| Formula | Case | Functional | Remark | Result |
|---|---|---|---|---|
| underdense amorphous InGaZnO₄ of density 4.75 g/cm³ | Ga atom (bonded to 4 O; 3.80 Å from the defect) at an O vacancy holding two H (charge 0; as two H on metals; the missing O was bonded to 1 In and 3 Zn; nearest metals Zn at 1.9 Å, In at 2.0 Å, Zn at 2.1 Å, Zn at 2.9 Å and Zn at 3.1 Å) | HSE06 on r²SCAN geometries | such values missed their lab check; a learned potential made the glass | ⁷¹Ga C_Q -8.7 MHz |
| noncrystalline SiO₂ having OH at an areal density of 4.1 per nm², plus the surface species produced by O-H* + Ru(PhEt)(Et-chd) → O-Ru(PhEt)(Et-chd·H)* | reaction Ru(PhEt)(Et-chd·H)* + H2 → RuH(PhEt)* + Et-chd·H2, 1.45 nm² cell | ωB97M-V//r²SCAN+rVV10 | not checked against measurements; one patch of a glass that a learned potential made; the precursor's own reaction is doubtful; the slab has a lower form | energy change of reaction from isolated reactants to adsorbed products -0.66 eV; energy of the separated products relative to the separated reactants 0.16 eV; by-product desorption energy 0.82 eV |
| reaction Ru(C2H5)Cp(CO)* → Ru(C2H5)(Cp)* + CO* on Ru(10-11) | - | harmonic transition-state theory on RPBE//rev-vdW-DF2 | the barrier may be far too high, as the path may not begin at the reactant's lowest pose; the path may not begin at the reactant's pose | log10 of the reverse rate coefficient in s⁻¹ per surface site at 300 °C, for unit coverages of the reacting species 7.6 |